## PbZn4Te2Se3 (Cm), at the lattice parameters of PbCd4Te2Se3
DFT-r2SCAN results
lowest optical phonon at the zone centre (negative if imaginary): 33.79 cm⁻¹
mean electronic relative permittivity: 7.606
long-wavelength refractive index (mean over directions): 2.758

## KTaO3 (R-3)
DFT-r2SCAN results
lowest optical phonon at the zone centre (negative if imaginary): 96.98 cm⁻¹

## Sr4GeTeI2 (P2/m), uniaxial [100] strain of -3%
DFT-r2SCAN results
energy relative to the unstrained cell: 4.426 meV/atom
uniaxial stress, positive in tension: -1.203 GPa

## Al4InP3Se3 (Pmm2)
MACE-MPA-0 (machine-learned potential) results
volume: 24.2 Å³/atom